First-principles data

## Al₅GaSe₃S₃, 2D form
r2SCAN meta-GGA results
remark: doubtful: it includes the strain energy of another functional's geometry
ΔE_mix vs. isostructural 2D Ga₂SeS and 2D Al₂SeS: 3.049 meV atom⁻¹

## AlGaSeS, 2D form
DFT (PBE) results
remark: doubtful: it includes the strain energy of another functional's geometry
ΔE_mix vs. isostructural 2D Ga₂SeS and 2D Al₂SeS: -28.93 meV atom⁻¹

## Al₄Ga₂Se₃S₃, 2D form
DFT (PBE) results
ΔE_mix vs. isostructural 2D Ga₂SeS and 2D Al₂SeS: 0.968 meV atom⁻¹

## Al2Ga4Se3S3, sheet
r2SCAN meta-GGA results
remark: doubtful: it includes the strain energy of another functional's geometry
ΔE_mix vs. isostructural 2D Ga₂SeS and 2D Al₂SeS: -2.105 meV atom⁻¹